DFT results

compound, case, method, isotropic ¹⁷O HFCC [MHz], ¹⁷O dipolar hyperfine coupling T (A∥ = a_iso + 2T) [MHz], quadrupolar coupling constant χ of oxygen-17 [MHz], atomic spin population (Voronoi partitioning) [electrons]
theta-aluminum oxide, "Mg dopant on an Al site, charge +1, spin 1, on the Al site with 6 O at a mean 1.93 Å, about Cs symmetry, nucleus: O with 2 Al at 1.73 Å and 1 Mg at 1.94 Å, 2.82 Å from the atom with the most spin", DD-PBE0 on HSE06 geometries, -4.48, -2.61, 3.22, 0.039